DFT results

| crystal | symmetry | functional | modulus of rigidity [GPa] | E-modulus [GPa] | ν | density ρ [g/cm^3] | bulk modulus [GPa] | universal anisotropy factor A_U |
|---|---|---|---|---|---|---|---|---|
| PbMnO(BO3) | Pnma | r2SCAN+U | 31.6 | 81.5 | 0.29 | 6.40 | 48.9 | 4.6 |
| V2RuSi | Ama2 | r2SCAN | 136 | 345 | 0.27 | 7.53 | 246 | 0.07 |
| ScPdAu | I4mm | r2SCAN | 43.2 | 117 | 0.35 | 11 | 132 | 1.5 |
| TlCu(SeO4)(OH) | P21/m | r2SCAN | 14.7 | 38.3 | 0.30 | 5.75 | 29.0 | 1.8 |
| ScNi2B4 | Immm | r2SCAN | 148 | 364 | 0.23 | 5.56 | 219 | 0.19 |
| Ca3PtGa3Sn2 | P-62m | r2SCAN | 38.1 | 94.5 | 0.24 | 6.25 | 60.0 | 0.43 |
| MnRh5B2 | Immm | r2SCAN | 86.6 | 230 | 0.33 | 10 | 220 | 0.88 |
| Tb3Os4Ge13 | Pm-3n | r2SCAN | 71.7 | 181 | 0.26 | 9.84 | 128 | 0.04 |
| mercury(II) metavanadate | Pbca | r2SCAN | 47.0 | 122 | 0.30 | 6.26 | 96.3 | 0.64 |
| Pt2AuB2 | I4/mmm | r2SCAN | 65.2 | 175 | 0.34 | 15.7 | 188 | 0.92 |
| Y6MgAl3 | P21/m | r2SCAN | 24.0 | 62.3 | 0.30 | 4.07 | 51.1 | 2.6 |
| Ta3Ni2Si | Fd-3m | r2SCAN | 75.3 | 203 | 0.35 | 13.3 | 220 | 0.26 |
| Y4PtSe3 | I4/mmm | r2SCAN | 37.7 | 96.7 | 0.28 | 6.72 | 74.6 | 0.83 |
| BaCa2In6O12 | P-6 | r2SCAN | 66.8 | 174 | 0.31 | 6.60 | 149 | 0.15 |
| Ta11W | Cmmm | r2SCAN | 68.3 | 185 | 0.35 | 16.9 | 209 | 0.05 |
| SrPd3O4 | Pm-3n | r2SCAN | 71.0 | 187 | 0.32 | 7.83 | 174 | 0.01 |
| AgGa(IO3)4 | P-1 | r2SCAN+rVV10 | 25.3 | 63.9 | 0.27 | 5.73 | 43.5 | 0.85 |
| CaNb2F12 | C2 | r2SCAN+rVV10 | 10.6 | 26.6 | 0.25 | 3.55 | 17.7 | 1.1 |
| SnGeSe4 | P-42c | r2SCAN+rVV10 | 11.7 | 30.7 | 0.31 | 4.93 | 24.8 | 5.0 |
| BiNb3(PO4)6 | R3 | r2SCAN | 33.0 | 82.7 | 0.25 | 3.53 | 55.3 | 1.2 |
| Hf2NiAl3 | R-3m | r2SCAN | 104 | 251 | 0.20 | 8.53 | 140 | 0.01 |
| PrB2C2 | P4/mbm | r2SCAN | 127 | 306 | 0.21 | 5.47 | 159 | 0.67 |
| MnPdSb4 | P2/m | r2SCAN | 28.8 | 75.0 | 0.30 | 7.45 | 60.6 | 3.5 |
| Sr2ScVO6 | Fm-3m | r2SCAN | 102 | 256 | 0.25 | 4.99 | 172 | 0.02 |
| LaNiGeSi | Cmcm | r2SCAN | 65.0 | 162 | 0.25 | 6.67 | 107 | 0.15 |
| AgCu5F12 | P-1 | r2SCAN | 25.3 | 68.3 | 0.35 | 5.01 | 72.9 | 2.9 |
| Ir2CuZn | C2/m | r2SCAN | 89.9 | 241 | 0.34 | 15.8 | 247 | 1.1 |
| Y3Mg2CrS8 | R-3m | r2SCAN | 27.0 | 71.7 | 0.33 | 3.19 | 68.4 | 0.44 |
| Mg2NbRh4In | P4/mmm | r2SCAN | 73.4 | 193 | 0.31 | 9.00 | 170 | 0.61 |
| Mg3ZrIn4 | I4/mmm | r2SCAN | 23.4 | 62.2 | 0.33 | 5.88 | 61.5 | 0.94 |
| YNiZn2 | Cmcm | r2SCAN | 31.4 | 84.5 | 0.35 | 6.90 | 88.6 | 2.8 |
| Cu4MnSi2S7 | C2 | r2SCAN | 34.6 | 91.3 | 0.32 | 3.90 | 84.9 | 0.73 |